[DFT (r2SCAN)] monoclinic intermetallic Y3Sc2 (C2/c, #15): total magnetic moment per atom = 0.67 μB/atom
[r2SCAN+U] monoclinic NaFeW2O8 (sodium iron double tungstate) (P2/c, #13): hole effective mass along c = 2.2 mₑ, hole effective mass along the b axis = 11 mₑ
[r2SCAN+rVV10] tetragonal Rb2NbI5Cl (I4mm, #107): mean combined spin moment of each Nb atom and the polarization it induces = 1 μ_B
[DFT (r2SCAN)] Ti10NiSnSb4 (I422): absorptive part ε2 of the interband dielectric function averaged from 800 to 2500 nm = 40